Computed values

| formula | symmetry | method | remark | result |
|---|---|---|---|---|
| Pd5AgP | P4/mmm | r2SCAN + Boltzmann transport | this method missed its lab check | EMFP at 295 K, ∥ a (ρλ product / phonon-limited resistivity) 14.7 nm; c-axis electron mean free path at 295 K, ρλ/ρph 12.2 nm; current-weighted electron mean free path along the a axis at 295 K 15.8 nm; c-axis electron mean free path at 295 K (current-weighted average) 13.3 nm |
| CaCu2Si2 | No. 139 | r2SCAN + Boltzmann transport | this method missed its lab check | EMFP at 295 K, ∥ a (ρλ product / phonon-limited resistivity) 14.8 nm; c-axis electron mean free path at 295 K, ρλ/ρph 14.5 nm; current-weighted electron mean free path along the a axis at 295 K 15.4 nm; c-axis electron mean free path at 295 K (current-weighted average) 15.0 nm |
| CsCl-type MgRh | - | r2SCAN + Boltzmann transport | this method missed its lab check | electron mean free path λ at 295 K, from the ρλ product and the phonon-limited resistivity 18.3 nm; current-weighted electron mean free path at 295 K 18.8 nm |
| GeSc | No. 63 | PBEsol + Boltzmann transport | the same calculation in r2SCAN missed its lab check | EMFP at 295 K, ∥ a (ρλ product / phonon-limited resistivity) 8.79 nm; λb at 295 K, electron mean free path from (ρλ)_b/ρph,b 9.56 nm; c-axis electron mean free path at 295 K, ρλ/ρph 7.30 nm; current-weighted electron mean free path along the a axis at 295 K 8.94 nm; b-axis electron mean free path at 295 K (current-weighted average) 9.79 nm; c-axis electron mean free path at 295 K (current-weighted average) 7.97 nm |
| L12 NbZn3 | Pm-3m | PBEsol + Boltzmann transport | the same calculation in r2SCAN missed its lab check | electron mean free path λ at 295 K, from the ρλ product and the phonon-limited resistivity 13.8 nm; current-weighted electron mean free path at 295 K 14.7 nm |
| Y2Rh3Ge | R-3m | r2SCAN + Boltzmann transport | this method missed its lab check | EMFP at 295 K, ∥ a (ρλ product / phonon-limited resistivity) 5.00 nm; c-axis electron mean free path at 295 K, ρλ/ρph 5.05 nm; current-weighted electron mean free path along the a axis at 295 K 5.90 nm; c-axis electron mean free path at 295 K (current-weighted average) 5.41 nm |
| InNi2Sc | No. 225 | RPBE + Boltzmann transport | the same calculation in r2SCAN missed its lab check | electron mean free path λ at 295 K, from the ρλ product and the phonon-limited resistivity 6.25 nm; current-weighted electron mean free path at 295 K 6.78 nm |
| Ge2LuNi2 | No. 139 | r2SCAN+SOC + Boltzmann transport | the same calculation in r2SCAN missed its lab check | EMFP at 295 K, ∥ a (ρλ product / phonon-limited resistivity) 3.97 nm; c-axis electron mean free path at 295 K, ρλ/ρph 5.40 nm; current-weighted electron mean free path along the a axis at 295 K 5.12 nm; c-axis electron mean free path at 295 K (current-weighted average) 6.12 nm |
| Zr2Si | I4/mcm | PBEsol + Boltzmann transport | the same calculation in r2SCAN missed its lab check | EMFP at 295 K, ∥ a (ρλ product / phonon-limited resistivity) 8.62 nm; c-axis electron mean free path at 295 K, ρλ/ρph 10.1 nm; current-weighted electron mean free path along the a axis at 295 K 9.35 nm; c-axis electron mean free path at 295 K (current-weighted average) 11.0 nm |
| fluorite-type Al2Au | - | RPBE + Boltzmann transport | the same calculation in r2SCAN missed its lab check | electron mean free path λ at 295 K, from the ρλ product and the phonon-limited resistivity 16.1 nm; current-weighted electron mean free path at 295 K 17.3 nm |
| Cu2La | No. 191 | r2SCAN+SOC + Boltzmann transport | the same calculation in r2SCAN missed its lab check | EMFP at 295 K, ∥ a (ρλ product / phonon-limited resistivity) 6.00 nm; c-axis electron mean free path at 295 K, ρλ/ρph 5.60 nm; current-weighted electron mean free path along the a axis at 295 K 6.32 nm; c-axis electron mean free path at 295 K (current-weighted average) 6.24 nm |
| A15 Mo3Sn | - | RPBE + Boltzmann transport | the same calculation in r2SCAN missed its lab check | electron mean free path λ at 295 K, from the ρλ product and the phonon-limited resistivity 5.09 nm; current-weighted electron mean free path at 295 K 5.25 nm |